## CsCa(N3)3·H2O (P-1), electrons
r²SCAN with spin–orbit coupling results
Seebeck coefficient S at T = 900 K and doping concentration 1e+18 cm⁻³: -723 μV K⁻¹
Seebeck coefficient S at T = 900 K and doping concentration 1e+19 cm⁻³: -525 μV K⁻¹
Seebeck coefficient S at T = 900 K and doping concentration 1e+20 cm⁻³: -326 μV K⁻¹
Seebeck coefficient S at T = 900 K and doping concentration 1e+21 cm⁻³: -127 μV K⁻¹

## CsSbClF3 (#121), conduction electrons
r²SCAN with spin–orbit coupling results
Seebeck coefficient S at T = 900 K and doping concentration 1e+18 cm⁻³: -751 μV K⁻¹
Seebeck coefficient S at T = 900 K and doping concentration 1e+19 cm⁻³: -553 μV K⁻¹
Seebeck coefficient S at T = 900 K and doping concentration 1e+20 cm⁻³: -354 μV K⁻¹
Seebeck coefficient S at T = 900 K and doping concentration 1e+21 cm⁻³: -153 μV K⁻¹

## AgHgVO4 (C2), holes
r²SCAN with spin–orbit coupling results
Seebeck coefficient S at T = 900 K and doping concentration 1e+18 cm⁻³: 778 μV K⁻¹
Seebeck coefficient S at T = 900 K and doping concentration 1e+19 cm⁻³: 580 μV K⁻¹
Seebeck coefficient S at T = 900 K and doping concentration 1e+20 cm⁻³: 382 μV K⁻¹
Seebeck coefficient S at T = 900 K and doping concentration 1e+21 cm⁻³: 186 μV K⁻¹

## BaNiC2 (#38), conduction electrons
r²SCAN with spin–orbit coupling results
remark: The undoped crystal's own electrons and holes change the coefficient by 10 μV/K or more up to 10¹⁸ per cm³ at 300 K, up to 10¹⁹ at 600 K and up to 10²⁰ at 900 K, and the second set's often at heavier doping and lower temperature too. Those values hang on the gap, and on giving electrons and holes the same relaxation time. r2SCAN usually makes a gap too narrow. HSE06 gives these bands a gap of 0.77 eV
Seebeck coefficient S at T = 900 K and doping concentration 1e+18 cm⁻³: -82 μV K⁻¹
Seebeck coefficient S at T = 900 K and doping concentration 1e+19 cm⁻³: -106 μV K⁻¹
Seebeck coefficient S at T = 900 K and doping concentration 1e+20 cm⁻³: -253 μV K⁻¹
Seebeck coefficient S at T = 900 K and doping concentration 1e+21 cm⁻³: -195 μV K⁻¹

## Cd3BeTe4 (#215), conduction electrons
HSE06 with spin–orbit coupling results
Seebeck coefficient S at T = 900 K and doping concentration 1e+18 cm⁻³: -385 μV K⁻¹
Seebeck coefficient S at T = 900 K and doping concentration 1e+19 cm⁻³: -200 μV K⁻¹
Seebeck coefficient S at T = 900 K and doping concentration 1e+20 cm⁻³: -91 μV K⁻¹

## CuGaGeS4 (#82), conduction electrons
HSE06 with spin–orbit coupling results
Seebeck coefficient S at T = 900 K and doping concentration 1e+18 cm⁻³: -643 μV K⁻¹
Seebeck coefficient S at T = 900 K and doping concentration 1e+19 cm⁻³: -446 μV K⁻¹
Seebeck coefficient S at T = 900 K and doping concentration 1e+20 cm⁻³: -259 μV K⁻¹
Seebeck coefficient S at T = 900 K and doping concentration 1e+21 cm⁻³: -118 μV K⁻¹

## Li3N (P6/mmm), electrons
HSE06 with spin–orbit coupling results
Seebeck coefficient S at T = 900 K and doping concentration 1e+18 cm⁻³: -631 μV K⁻¹
Seebeck coefficient S at T = 900 K and doping concentration 1e+19 cm⁻³: -434 μV K⁻¹
Seebeck coefficient S at T = 900 K and doping concentration 1e+20 cm⁻³: -246 μV K⁻¹
Seebeck coefficient S at T = 900 K and doping concentration 1e+21 cm⁻³: -93 μV K⁻¹

## SrBr2·H2O (#62), free holes
r²SCAN with spin–orbit coupling results
Seebeck coefficient S at T = 900 K and doping concentration 1e+18 cm⁻³: 727 μV K⁻¹
Seebeck coefficient S at T = 900 K and doping concentration 1e+19 cm⁻³: 529 μV K⁻¹
Seebeck coefficient S at T = 900 K and doping concentration 1e+20 cm⁻³: 334 μV K⁻¹
Seebeck coefficient S at T = 900 K and doping concentration 1e+21 cm⁻³: 157 μV K⁻¹

## CdC6O4Cl2·3H2O (#15), free holes
r²SCAN with spin–orbit coupling results
remark: The undoped crystal's own electrons and holes change the coefficient by 10 μV/K or more up to 10¹⁸ per cm³ at 900 K, and the second set's often at heavier doping and lower temperature too. Those values hang on the gap, and on giving electrons and holes the same relaxation time. r2SCAN usually makes a gap too narrow. HSE06 gives these bands a gap of 2.11 eV; The holes are so heavy that they may hop rather than move in bands, which the calculation assumes
Seebeck coefficient S at T = 900 K and doping concentration 1e+18 cm⁻³: 719 μV K⁻¹
Seebeck coefficient S at T = 900 K and doping concentration 1e+19 cm⁻³: 571 μV K⁻¹
Seebeck coefficient S at T = 900 K and doping concentration 1e+20 cm⁻³: 373 μV K⁻¹
Seebeck coefficient S at T = 900 K and doping concentration 1e+21 cm⁻³: 168 μV K⁻¹

## SrVO2(PO4) (P21/c), holes
HSE06 with spin–orbit coupling results
remark: The holes are so heavy that they may hop rather than move in bands, which the calculation assumes
Seebeck coefficient S at T = 900 K and doping concentration 1e+18 cm⁻³: 810 μV K⁻¹
Seebeck coefficient S at T = 900 K and doping concentration 1e+19 cm⁻³: 611 μV K⁻¹
Seebeck coefficient S at T = 900 K and doping concentration 1e+20 cm⁻³: 413 μV K⁻¹
Seebeck coefficient S at T = 900 K and doping concentration 1e+21 cm⁻³: 218 μV K⁻¹

## MgZnO2 (P3m1), holes
HSE06 with spin–orbit coupling results
Seebeck coefficient S at T = 900 K and doping concentration 1e+18 cm⁻³: 803 μV K⁻¹
Seebeck coefficient S at T = 900 K and doping concentration 1e+19 cm⁻³: 605 μV K⁻¹
Seebeck coefficient S at T = 900 K and doping concentration 1e+20 cm⁻³: 407 μV K⁻¹
Seebeck coefficient S at T = 900 K and doping concentration 1e+21 cm⁻³: 212 μV K⁻¹

## ZnS (zinc(II) sulfide) (#156), conduction electrons
r²SCAN with spin–orbit coupling results
Seebeck coefficient S at T = 900 K and doping concentration 1e+19 cm⁻³: -240 μV K⁻¹
Seebeck coefficient S at T = 900 K and doping concentration 1e+20 cm⁻³: -85 μV K⁻¹

## NaCa2IO6 (#14), conduction electrons
HSE06 with spin–orbit coupling results
Seebeck coefficient S at T = 900 K and doping concentration 1e+18 cm⁻³: -587 μV K⁻¹
Seebeck coefficient S at T = 900 K and doping concentration 1e+19 cm⁻³: -390 μV K⁻¹
Seebeck coefficient S at T = 900 K and doping concentration 1e+20 cm⁻³: -202 μV K⁻¹
Seebeck coefficient S at T = 900 K and doping concentration 1e+21 cm⁻³: -64 μV K⁻¹

## CaInF5 (#15), conduction electrons
HSE06 with spin–orbit coupling results
Seebeck coefficient S at T = 900 K and doping concentration 1e+18 cm⁻³: -578 μV K⁻¹
Seebeck coefficient S at T = 900 K and doping concentration 1e+19 cm⁻³: -381 μV K⁻¹
Seebeck coefficient S at T = 900 K and doping concentration 1e+20 cm⁻³: -193 μV K⁻¹
Seebeck coefficient S at T = 900 K and doping concentration 1e+21 cm⁻³: -60 μV K⁻¹

## TeSe2 (#5), conduction electrons
r²SCAN with spin–orbit coupling results
remark: The undoped crystal's own electrons and holes change the coefficient by 10 μV/K or more up to 10¹⁹ per cm³ at 900 K, and the second set's often at heavier doping and lower temperature too. Those values hang on the gap, and on giving electrons and holes the same relaxation time. r2SCAN usually makes a gap too narrow. HSE06 gives these bands a gap of 1.05 eV
Seebeck coefficient S at T = 900 K and doping concentration 1e+18 cm⁻³: -175 μV K⁻¹
Seebeck coefficient S at T = 900 K and doping concentration 1e+19 cm⁻³: -378 μV K⁻¹
Seebeck coefficient S at T = 900 K and doping concentration 1e+20 cm⁻³: -237 μV K⁻¹
Seebeck coefficient S at T = 900 K and doping concentration 1e+21 cm⁻³: -142 μV K⁻¹

## Ba7In2Se6F8 (#12), conduction electrons
r²SCAN with spin–orbit coupling results
Seebeck coefficient S at T = 900 K and doping concentration 1e+18 cm⁻³: -565 μV K⁻¹
Seebeck coefficient S at T = 900 K and doping concentration 1e+19 cm⁻³: -367 μV K⁻¹
Seebeck coefficient S at T = 900 K and doping concentration 1e+20 cm⁻³: -175 μV K⁻¹

## CaBi2ZrO6 (#146), free holes
r²SCAN with spin–orbit coupling results
remark: The holes are so heavy that they may hop rather than move in bands, which the calculation assumes
Seebeck coefficient S at T = 900 K and doping concentration 1e+18 cm⁻³: 862 μV K⁻¹
Seebeck coefficient S at T = 900 K and doping concentration 1e+19 cm⁻³: 664 μV K⁻¹
Seebeck coefficient S at T = 900 K and doping concentration 1e+20 cm⁻³: 466 μV K⁻¹
Seebeck coefficient S at T = 900 K and doping concentration 1e+21 cm⁻³: 267 μV K⁻¹

## Ga2GeO4 (#40), conduction electrons
HSE06 with spin–orbit coupling results
Seebeck coefficient S at T = 900 K and doping concentration 1e+18 cm⁻³: -798 μV K⁻¹
Seebeck coefficient S at T = 900 K and doping concentration 1e+19 cm⁻³: -600 μV K⁻¹
Seebeck coefficient S at T = 900 K and doping concentration 1e+20 cm⁻³: -403 μV K⁻¹
Seebeck coefficient S at T = 900 K and doping concentration 1e+21 cm⁻³: -212 μV K⁻¹

## R-niobia, conduction electrons
r²SCAN with spin–orbit coupling results
Seebeck coefficient S at T = 900 K and doping concentration 1e+18 cm⁻³: -640 μV K⁻¹
Seebeck coefficient S at T = 900 K and doping concentration 1e+19 cm⁻³: -443 μV K⁻¹
Seebeck coefficient S at T = 900 K and doping concentration 1e+20 cm⁻³: -254 μV K⁻¹
Seebeck coefficient S at T = 900 K and doping concentration 1e+21 cm⁻³: -119 μV K⁻¹

## Na2HPO4·H2O (#2), free holes
HSE06 with spin–orbit coupling results
remark: The holes are so heavy that they may hop rather than move in bands, which the calculation assumes
Seebeck coefficient S at T = 900 K and doping concentration 1e+18 cm⁻³: 865 μV K⁻¹
Seebeck coefficient S at T = 900 K and doping concentration 1e+19 cm⁻³: 666 μV K⁻¹
Seebeck coefficient S at T = 900 K and doping concentration 1e+20 cm⁻³: 468 μV K⁻¹
Seebeck coefficient S at T = 900 K and doping concentration 1e+21 cm⁻³: 268 μV K⁻¹

## β-strontium imide, conduction electrons
r²SCAN with spin–orbit coupling results
Seebeck coefficient S at T = 900 K and doping concentration 1e+18 cm⁻³: -674 μV K⁻¹
Seebeck coefficient S at T = 900 K and doping concentration 1e+19 cm⁻³: -476 μV K⁻¹
Seebeck coefficient S at T = 900 K and doping concentration 1e+20 cm⁻³: -282 μV K⁻¹
Seebeck coefficient S at T = 900 K and doping concentration 1e+21 cm⁻³: -115 μV K⁻¹

## Sr2Bi2O5 (#11), conduction electrons
r²SCAN with spin–orbit coupling results
Seebeck coefficient S at T = 900 K and doping concentration 1e+18 cm⁻³: -722 μV K⁻¹
Seebeck coefficient S at T = 900 K and doping concentration 1e+19 cm⁻³: -523 μV K⁻¹
Seebeck coefficient S at T = 900 K and doping concentration 1e+20 cm⁻³: -326 μV K⁻¹
Seebeck coefficient S at T = 900 K and doping concentration 1e+21 cm⁻³: -134 μV K⁻¹

## ZrSn2Se4 (#55), conduction electrons
HSE06 with spin–orbit coupling results
Seebeck coefficient S at T = 900 K and doping concentration 1e+18 cm⁻³: -510 μV K⁻¹
Seebeck coefficient S at T = 900 K and doping concentration 1e+19 cm⁻³: -497 μV K⁻¹
Seebeck coefficient S at T = 900 K and doping concentration 1e+20 cm⁻³: -301 μV K⁻¹
Seebeck coefficient S at T = 900 K and doping concentration 1e+21 cm⁻³: -104 μV K⁻¹

## Y2ZnPtO6 (P21/c), holes
r²SCAN with spin–orbit coupling results
Seebeck coefficient S at T = 900 K and doping concentration 1e+18 cm⁻³: 762 μV K⁻¹
Seebeck coefficient S at T = 900 K and doping concentration 1e+19 cm⁻³: 563 μV K⁻¹
Seebeck coefficient S at T = 900 K and doping concentration 1e+20 cm⁻³: 365 μV K⁻¹
Seebeck coefficient S at T = 900 K and doping concentration 1e+21 cm⁻³: 169 μV K⁻¹

## CaAg4F6 (#1), conduction electrons
r²SCAN with spin–orbit coupling results
remark: The undoped crystal's own electrons and holes change the coefficient by 10 μV/K or more up to 10¹⁸ per cm³ at 900 K, and the second set's often at heavier doping and lower temperature too. Those values hang on the gap, and on giving electrons and holes the same relaxation time. r2SCAN usually makes a gap too narrow. HSE06 gives these bands a gap of 2.35 eV
Seebeck coefficient S at T = 900 K and doping concentration 1e+18 cm⁻³: -529 μV K⁻¹
Seebeck coefficient S at T = 900 K and doping concentration 1e+19 cm⁻³: -368 μV K⁻¹
Seebeck coefficient S at T = 900 K and doping concentration 1e+20 cm⁻³: -182 μV K⁻¹

## Ag3SiP7 (#11), free holes
HSE06 with spin–orbit coupling results
Seebeck coefficient S at T = 900 K and doping concentration 1e+18 cm⁻³: 513 μV K⁻¹
Seebeck coefficient S at T = 900 K and doping concentration 1e+19 cm⁻³: 447 μV K⁻¹
Seebeck coefficient S at T = 900 K and doping concentration 1e+20 cm⁻³: 256 μV K⁻¹
Seebeck coefficient S at T = 900 K and doping concentration 1e+21 cm⁻³: 99 μV K⁻¹

## BaCuSF (barium copper sulfide fluoride) (#129), free holes
HSE06 with spin–orbit coupling results
Seebeck coefficient S at T = 900 K and doping concentration 1e+18 cm⁻³: 731 μV K⁻¹
Seebeck coefficient S at T = 900 K and doping concentration 1e+19 cm⁻³: 533 μV K⁻¹
Seebeck coefficient S at T = 900 K and doping concentration 1e+20 cm⁻³: 334 μV K⁻¹
Seebeck coefficient S at T = 900 K and doping concentration 1e+21 cm⁻³: 142 μV K⁻¹

## CaCuAs (P63/mmc), electrons
r²SCAN with spin–orbit coupling results
remark: The undoped crystal's own electrons and holes change the coefficient by 10 μV/K or more up to 10¹⁹ per cm³ at 300 K, up to 10²⁰ at 600 K and up to 10²⁰ at 900 K, and the second set's often at heavier doping and lower temperature too. Those values, of which some even have their sign reversed, hang on the gap, and on giving electrons and holes the same relaxation time. r2SCAN usually makes a gap too narrow. HSE06 gives these bands a gap of 0.48 eV
Seebeck coefficient S at T = 900 K and doping concentration 1e+18 cm⁻³: 46 μV K⁻¹
Seebeck coefficient S at T = 900 K and doping concentration 1e+19 cm⁻³: 35 μV K⁻¹
Seebeck coefficient S at T = 900 K and doping concentration 1e+20 cm⁻³: -90 μV K⁻¹
Seebeck coefficient S at T = 900 K and doping concentration 1e+21 cm⁻³: -197 μV K⁻¹

## Sr5CaO6 (#12), conduction electrons
HSE06 with spin–orbit coupling results
Seebeck coefficient S at T = 900 K and doping concentration 1e+18 cm⁻³: -658 μV K⁻¹
Seebeck coefficient S at T = 900 K and doping concentration 1e+19 cm⁻³: -460 μV K⁻¹
Seebeck coefficient S at T = 900 K and doping concentration 1e+20 cm⁻³: -265 μV K⁻¹
Seebeck coefficient S at T = 900 K and doping concentration 1e+21 cm⁻³: -94 μV K⁻¹

## Y3Ga5TiO14 (P321), electrons
HSE06 with spin–orbit coupling results
Seebeck coefficient S at T = 900 K and doping concentration 1e+18 cm⁻³: -738 μV K⁻¹
Seebeck coefficient S at T = 900 K and doping concentration 1e+19 cm⁻³: -540 μV K⁻¹
Seebeck coefficient S at T = 900 K and doping concentration 1e+20 cm⁻³: -341 μV K⁻¹
Seebeck coefficient S at T = 900 K and doping concentration 1e+21 cm⁻³: -140 μV K⁻¹

## weberite lead pyroantimonate (#46), conduction electrons
HSE06 with spin–orbit coupling results
Seebeck coefficient S at T = 900 K and doping concentration 1e+18 cm⁻³: -655 μV K⁻¹
Seebeck coefficient S at T = 900 K and doping concentration 1e+19 cm⁻³: -457 μV K⁻¹
Seebeck coefficient S at T = 900 K and doping concentration 1e+20 cm⁻³: -264 μV K⁻¹
Seebeck coefficient S at T = 900 K and doping concentration 1e+21 cm⁻³: -96 μV K⁻¹

## TlPd3O4 (Fm-3m), holes
r²SCAN with spin–orbit coupling results
remark: The undoped crystal's own electrons and holes change the coefficient by 10 μV/K or more up to 10¹⁸ per cm³ at 900 K, and the second set's often at heavier doping and lower temperature too. Those values hang on the gap, and on giving electrons and holes the same relaxation time. r2SCAN usually makes a gap too narrow. HSE06 gives these bands a gap of 1.96 eV
Seebeck coefficient S at T = 900 K and doping concentration 1e+18 cm⁻³: 644 μV K⁻¹
Seebeck coefficient S at T = 900 K and doping concentration 1e+19 cm⁻³: 559 μV K⁻¹
Seebeck coefficient S at T = 900 K and doping concentration 1e+20 cm⁻³: 363 μV K⁻¹
Seebeck coefficient S at T = 900 K and doping concentration 1e+21 cm⁻³: 172 μV K⁻¹